Calculated properties

Q: What does r2SCAN ΔSCF on r2SCAN+rVV10 geometries give for a C atom (in C4H12N2Ti; bonded to 3 H and N; one of 4 alike) of the adsorbed product of the step O-H* + O-Ti(NMe2)3* → (O)2Ti(NMe2)2* + HNMe2 (earlier: Ti(NMe2)4 binds at O-H and loses NMe2 as HNMe2) on (001)-oriented anatase TiO2 after surface hydroxylation (4.7 × 10¹⁴ terminal OH groups/cm²) (adsorbate coverage of 0.78 per nm²) (remark: not checked against measurements; the real surface's full reconstruction is left out; the product may have lower forms)?
A: The C 1s binding energy shift with respect to C bonded to 3 H and N in gaseous tetrakis(dimethylamido)titanium, average of 8 such atoms is 0.14 eV, the initial-state part of the C 1s shift (relative to C bonded to 3 H and N in gaseous Ti(NMe2)4, a mean over 8 such atoms) is 1.14 eV and the final-state (screening) part of the C 1s shift (relative to C bonded to 3 H and N in gaseous Ti(NMe2)4, a mean over 8 such atoms) is -1.00 eV.

Q: What does one-shot HSE06 on r2SCAN+rVV10 orbitals and geometries give for an m-HfO2 (-101) slab in vacuum (P21/c, 8 cation layers) (adsorbate density 4 H2O/35 Å² on each face) (remark: not checked against measurements; some molecules are loosely bound and turn easily; sensitive to the arrangement of H; the k-mesh can miss a band edge)?
A: The average ionization potential of the two surfaces is 7.70 eV and the electron affinity E_vac − EC (avg. of both sides) is 1.85 eV.

Task: estimate the optB88-vdW//rev-vdW-DF2 result for CH2* on CH3-precovered Rh(211), 7.5 CH3 nm⁻² (supercell area of 1.07 nm²) (remark: the same calculation in rev-vdW-DF2 missed its lab check on clean surfaces; an adsorbed state may be short-lived).
Answer: formation energy w.r.t. CH4(g) + H2(g) 1.28 eV and ΔΔE_ads vs. clean surface (positive = weaker binding) 0.76 eV

Q: What does DD-PBE0 on HSE06 geometries give for Ga on Si's site next to Mg on Si's site in alpha-quartz SiO2 in P3221 (charge 0, spin 1/2, about C1 symmetry, nucleus: Ga with 4 O at 1.74 to 2.21 Å, part of the defect, 3.55 Å from the atom with the most spin)?
A: The nuclear quadrupole coupling constant (NQCC) of gallium-69 is 74.2 MHz and the Voronoi atomic spin population ρ is 0.000 electrons.

Q: What does HSE06 on r2SCAN geometries give for an O atom (bonded to 2 In and 2 Ga; 4.00 Å from the defect) at an O vacancy with one H 6.8 Å away (charge +1; as H on metal; the missing O was bonded to 2 In, 1 Ga and 1 Zn; the metals nearest to the vacant site are Zn at 1.9 Å, In at 1.9 Å, Ga at 2.3 Å, In at 2.5 Å and In at 3.4 Å) in amorphous In-Ga-Zn oxide (In:Ga:Zn = 3:2:1) (remark: such values missed their lab check; a learned potential made the glass; includes a lasting rearrangement of the glass)?
A: The oxygen-17 quadrupolar coupling C_Q is -3.55 MHz.

Task: estimate the HSE06 on r2SCAN+rVV10 geometries result for silicon and titanium co-doped tetragonal-phase HfO2 (P42/nmc), at 6.25% and 6.25% of cation sites, respectively (fully relaxed, single Hf28Si2Ti2O64 SQS) (remark: the same calculation in r2SCAN+rVV10 missed its lab check; the polar phase is strongly distorted; the tetragonal cell is distorted, and is tetragonal only on average).
Answer: total energy difference with respect to the polar Pca2_1 polymorph -19.3 meV per formula unit

Q: What does ωB97M(2) with measured sublimation enthalpies and rev-vdW-DF2's formation energy of the solid give for the reaction 5 Mo(C6H6)2(g) + 3 SiH3CH3(g) → Mo5Si3(s) + 21/2 C6H6(g) + 15/2 H2(g) (remark: the same calculation in ωB97M-V missed its lab check)?
A: The reaction enthalpy at 298 K is -7.70 eV.

Task: estimate the DFT-r2SCAN result for an O atom (bonded to 1 Ga and 2 Zn; to 2 Ga and 2 Zn without the defect; 2.20 Å from the defect) at an O vacancy holding two H (charge 0; as two H on metals; the missing O was bonded to 2 Ga and 1 Zn; nearest metals Ga at 1.7 Å, Ga at 1.9 Å, Zn at 2.0 Å, Ga at 3.0 Å and Ga at 3.2 Å) in amorphous Ga-Zn oxide (Ga:Zn = 5:1) (remark: such values missed their lab check; a learned potential made the glass).
Answer: oxygen-17 quadrupolar coupling C_Q 4.36 MHz and ηQ 0.34

Q: What does rev-vdW-DF2 give for the band of the rock of CH3 bonded to C (the highest in wavenumber of 4 such; one mode per cell) at the reacting site after the step AlMe2(OiPr) → AlMe(OiPr)* + Me* on pristine Ru(0001) slab (1.0 nm² surface cell) (remark: such values missed their lab check in r2SCAN+rVV10; the product may have lower forms)?
A: The harmonic wavenumber is 1140 cm⁻¹.

Q: What does optB86b-vdW give for 5-layer MoS2 stacked AbABcBCbCAcACbC (stacking listed bottom to top, anions in uppercase) (remark: not checked against measurements; this method probably binds layers somewhat too strongly)?
A: The per-interface interlayer cohesive energy is 25.26 meV/Å^2.

Q: What does PBEsol (partly with r2SCAN force constants) + T-matrix and Boltzmann transport give for As substituting for Se in cubic zinc selenide (defects of charge -1 at 1 × 10²⁰ cm⁻³, no scattering by free electrons or holes) (remark: the same calculation in r2SCAN missed its lab check on dopants that give free carriers; the defect's scattering is probably a little low; the change in the bonds probably reaches beyond the atoms calculated)?
A: The average phonon-defect scattering rate at 0.5 THz due to force-constant changes only is 0.0018 ns⁻¹, the average phonon-defect scattering rate at 1 THz due to force-constant changes only is 0.080 ns⁻¹, the average phonon-defect scattering rate at 1.5 THz due to force-constant changes only is 2.8 ns⁻¹, the average phonon-defect scattering rate at 2 THz due to force-constant changes only is 20 ns⁻¹ and the average phonon-defect scattering rate at 3 THz due to force-constant changes only is 11 ns⁻¹.

Q: What does r2SCAN+rVV10 give for GaN in the flat-layer P6_3/mmc-type hexagonal structure (planarity imposed), with Zn on 8.33% and Hf on 8.33% of cation sites (wz (0001) in-plane lattice, ε∥ = 0%, 1 SQS, Ga40Zn4Hf4N48)?
A: The mean Ga charge state from Bader partitioning, positive for electron loss is 1.69 e, the mean Zn charge state from Bader partitioning, positive for electron loss is 1.11 e, the mean Hf charge state from Bader partitioning, positive for electron loss is 2.36 e and the mean N charge state from Bader partitioning, positive for electron loss is -1.70 e.

Task: estimate the LAK + Landauer transport result for Ti-decorated Σ3 (111)[1-10] STGB of BCC W (substitutional solute on the W site, 5.75 atoms nm⁻²) (remark: the same calculation in r2SCAN missed its lab check on pure metals' clean boundaries; the solute hardly binds there; the solute's site lies off the boundary plane; the functionals differ widely on the added resistance; may not be converged).
Answer: ΔRA relative to the clean boundary 0.14 fΩ m², specific resistance 1.81 fΩ m², mean probability of electron backscattering at the interface 57.2 % and specific Landauer conductance (per unit area) 0.3158 ×10¹⁵ S/m²

Task: estimate the result of a collision-limit estimate on CCSD(T)//PBE0-D3(BJ) for the gas-phase reaction Mg(Me-amd)2 → Mg(Me-amd) + Me-amd (Me-amd: N,N'-dimethylacetamidinato) (remark: not checked against measurements; the program warned about an electronic state).
Answer: log₁₀ of the upper-bound high-pressure-limit rate coefficient in s⁻¹ at 200 °C -27.4, log₁₀ of the upper-bound high-pressure-limit rate coefficient in s⁻¹ at 300 °C -19.0 and log₁₀ of the upper-bound high-pressure-limit rate coefficient in s⁻¹ at 400 °C -13.1

Task: estimate the r2SCAN with a full core hole result for a random O atom in amorphous In-Ga-Zn-O (In:Ga:Zn = 1:4:1) (defect-free) (remark: such values missed their lab check; a learned potential made the glass).
Answer: O K-edge absorption onset averaged over the 3 sites bonded to 3 Ga and 1 Zn (0.25 Mb threshold, 1 eV broadening, calibrated to the measured ZnO peak) 532.79 eV, O K-edge absorption onset averaged over the 15 sites bonded to 1 In and 2 Ga (0.25 Mb threshold, 1 eV broadening, calibrated to the measured ZnO peak) 532.32 eV, O K-edge XAS onset energy averaged over the 3 sites coordinated by 1 In, 2 Ga and 1 Zn (at a cross section of 0.25 Mb, broadened by 1 eV, aligned to the experimental ZnO peak) 532.76 eV, O K-edge XAS onset energy averaged over the 4 sites coordinated by 1 In, 1 Ga and 1 Zn (at a cross section of 0.25 Mb, broadened by 1 eV, aligned to the experimental ZnO peak) 531.96 eV, O K-edge XAS centroid (528–548 eV, 1 eV broadening, calibrated to the measured ZnO peak, averaged over 64 sites) 538.72 eV and centre of gravity of the oxygen K-edge X-ray absorption from 528 to 548 eV, with 1 eV broadening and the energy scale set by the measured ZnO peak, smallest of 64 site values 538.18 eV

Task: estimate the DFT-r2SCAN result for Be at an interstitial site in rhombohedral lanthanum aluminate in R-3c, rhombohedral (lowest-energy structure on the migration pathway) (remark: rough, as the host's stress is far from linear; a rival form or path lies close; not checked against measurements).
Answer: relaxation volume in charge state +2 with the Fermi level at the valence band maximum 11.5 Å³ and charge-state +2 relaxation volume, Fermi level pinned to the conduction band edge 9.6 Å³

Q: What does DFT-HSE06 give for P substituting for C next to vanadium substituting for Si in 4H-silicon carbide (lowest-energy configuration for each charge state) (remark: not checked against measurements)?
A: The relaxation volume in charge state +2 with the Fermi level at the valence band maximum is 11.3 Å³, the charge-state +2 relaxation volume, Fermi level pinned to the conduction band edge is 12.1 Å³, the dE_f/dε_∥ ((001) biaxial strain, tension positive, charge state +2, EF = E_VBM) is -501 meV/% and the strain derivative of the defect formation energy under uniaxial tension along [100], charge state +2, Fermi level at the VBM is -198 meV/%.

Q: What does PBEsol (partly with r2SCAN force constants) + T-matrix and Boltzmann transport give for Fe at an interstitial site in w-aluminum nitride (q = +3, S = 1/2, no electron-phonon scattering, defect density 1e20 cm⁻³, orientational average) (remark: the same calculation in r2SCAN missed its lab check on dopants that give free carriers; the defect's scattering is probably a little low; leaves out scattering by the defect's spin or reorientation)?
A: The κL reduction at 300 K is 56 % and the defect contribution to the thermal resistivity at 300 K is 4.1 m K/kW.

Task: estimate the CCSD(T)//ωB97X-D3(BJ) result for Ti(C2H5)F3 + Zn(C2H5)2 → Ti(C2H5)2F2 + Zn(C2H5)F (gas-phase ligand exchange) (remark: not checked against measurements).
Answer: 298 K reaction enthalpy 93.1 kJ/mol

Q: What does r2SCAN+rVV10 give for antipolar Pbca-Hf0.5Zr0.5O2 with 6.25% of the host cations replaced by aluminum and 6.25% by tantalum (Hf14Zr14Al2Ta2O64 SQS supercell, one configuration, matched to the polar phase's (001) plane at +2% biaxial strain, own lowest-energy orientation) (remark: not checked against measurements)?
A: The total energy minus that of the monoclinic film is 78.2 meV per formula unit.

Q: What does PBEsol on rescaled r2SCAN geometries give for B at an interstitial site in divanadium nitride in P-31m, trigonal (energetically preferred site, relative to α-B (rhombohedral)) (remark: not checked against measurements; the lowest interstitial has a host atom off its site, which may take a high barrier to reach; in the undisturbed crystal it would dissolve less, bind to vacancies more strongly and perhaps move faster)?
A: The heat of solution without zero-point correction is 0.66 eV.

Q: What does DFT-r2SCAN give for tetragonal (P42/nmc) ZrO2 with Si on 3.12% of the cation sites and Ti on 3.12% of the cation sites (stress-free, one quasi-random Zr30SiTiO64 cell) (remark: the same calculation in r2SCAN+rVV10 missed its lab check)?
A: The average low-frequency dielectric constant at constant strain is 49.4, the smallest principal static relative permittivity, strain-clamped is 19.5, the intermediate principal value of the clamped static dielectric tensor is 61.3 and the greatest principal value of the static relative permittivity tensor at zero strain change is 67.4.

Q: What does DFT-HSE06 give for Sr on B's site in cubic BAs in F-43m?
A: The nearest-neighbour Sr–As distance, charge state +1 is 2.52 Å, the Δr(Sr) from the lattice site, q = +1 is 0.97 Å, the nearest-neighbour Sr–As distance, charge state 0 is 2.56 Å, the Δr(Sr) from the lattice site, q = 0 is 0.95 Å, the nearest-neighbour Sr–As distance, charge state -1 is 2.61 Å and the Δr(Sr) from the lattice site, q = -1 is 0.95 Å.

Task: estimate the DFT-r2SCAN result for a C vacancy near the 4H-SiC/nitrided SiO2 interface, polar faces (0.8 Å into the 4H-SiC from interface 2, the C face, (000-1), of 4H-SiC against nitrided SiO2, at a site bonded to 1 O + 3 Si, Fermi level at the VBM of 4H-SiC, against graphite) (remark: one site in one model; the defect moves or rebonds away from this site; not checked against measurements).
Answer: defect formation energy in charge state +2 -0.39 eV

Q: What does DLPNO-CCSD(T)/CBS//B3LYP-D4 plus ωB97M-V/SMD solvation give for the aqueous cleavage of the Si-Si bond of SiHF2-SiH3 (a cluster model of silicon) by acid hydrolysis with H3O⁺ (3 further explicit waters, etchant at 1 mol/L, an alternative to the lowest path found, direct path with no adduct) (remark: this method missed its lab check; probably too high, as the hydronium must stay beside the bond)?
A: The ΔG‡ at 25 °C (maximum rise in G from the reactants or any prior minimum) is 167.7 kJ/mol.

Q: What does LAK on r2SCAN geometries give for an O atom (bonded to 2 Ga and 1 Zn; 3.27 Å from the defect) at an O vacancy (charge +2; the missing O was bonded to 1 Ga and 3 Zn; nearest metals Zn at 2.2 Å, Ga at 2.3 Å, Zn at 2.5 Å, Zn at 2.6 Å and Ga at 3.1 Å) in amorphous In-Ga-Zn oxide (In:Ga:Zn = 1:3:6) (remark: such values missed their lab check; a learned potential made the glass; includes a lasting rearrangement of the glass)?
A: The oxygen-17 quadrupolar coupling C_Q is 4.27 MHz.

Q: What does r2SCAN+rVV10 give for a gain peak (mostly the antisymmetric deformation of CH3 bonded to Si) in the infrared difference spectrum (after less before, reacting groups only, field normal to the surface, 20 cm-1 line width) of the step SiMe3(NMe2) → SiMe3* + NMe2* on bare monoclinic ZrO2(-111) (1.3 nm² cell) (remark: not checked against measurements; the product may have lower forms)?
A: The gain in integrated IR intensity per cell, taken as that of one line of matching height is 5.3 km/mol.

Task: estimate the r2SCAN+rVV10 result for a surface Ir atom (bonded to 9 Ir, and to C of the adsorbate; 0.1 Å above the adsorbate-free surface's top heavy atom) beside intact adsorbed RuCp2 on pristine iridium (111) substrate (adsorbate coverage of 0.98 per nm²) (remark: partly dissociated, with a bond stretched by over 18%; at best metastable, as a reacted form is lower).
Answer: minimum Ir–Ir bond length 2.70 Å, upper end of the Ir–Ir bond-length range 2.78 Å and distance from surface Ir to the bonded C atom of the adsorbate 2.10 Å

Q: What does r2SCAN on r2SCAN+rVV10 geometries give for a Si atom (in SiH3; bonded to 3 H, and to O of the surface) of the adsorbed product of the step O-H* + SiH3(NiPr2) → O-SiH3* + HNiPr2 on GaN(0001) with three OH and one H2O per four outermost Ga atoms, one on each (adsorbate coverage of 0.95 per nm²) (remark: the slab has an unscreened polarization field; the surface is metastable, as it has a lower form; the product may have lower forms)?
A: The ground-state Bader charge of Si is 2.80 e, the final-state partial charge on Si from Bader analysis, including the charge of the core hole is 2.21 e and the Bader electron gain ΔN of the adsorbate in response to core ionization (overestimates the transferred charge) is 0.29.

Q: What does HISS give for an O-vacancy defect near the Hf0.5Zr0.5O2(100) (orthorhombic)/Al2O3 (amorphous) interface (2.1 Å into the orthorhombic Hf0.5Zr0.5O2 from interface 1, total charge 0, reaction: among the atoms of the O vacancy + H2, a step that breaks Zr-H, Hf-H and Al-O and forms Zr-H, Hf-O and O-H) (remark: one path at one site in one model; not checked against measurements)?
A: The EIS relative to neutral site + H2(g) is -0.96 eV.

Q: What does TASK give for a Si vacancy close to the SiO2/strained Si0.5Ge0.5(001) interface (in-plane lattice constant of Si) (4.9 Å into Si0.5Ge0.5 from interface no. 1, site having 2 Ge and 2 Si atoms as bonding partners) (remark: one site in one model; one charge is only metastable; a nearby site is lower; a lower state of another sort isn't counted; a broken-symmetry spin state; the same calculation in HSE06 missed its lab check)?
A: The E(+1/0) − EV, with EV of Si0.5Ge0.5 is -0.54 eV.

Task: estimate the DFT-r2SCAN result for brittle cleavage parallel to the (111) crystallographic plane of hafnium carbide in Fm-3m, cubic (complementary Hf- and C-terminated surfaces, initial interplanar distance 1.34 Å at the cleavage plane) (remark: not checked against measurements; r2SCAN probably overstates the clean faces' magnetism).
Answer: rigid W_sep (both faces together, unrelaxed) 11.48 J/m2, peak tensile stress in unrelaxed cleavage 74.4 GPa, opening displacement at peak traction 0.68 Å and unrelaxed cleavage energy per broken bond 2.23 eV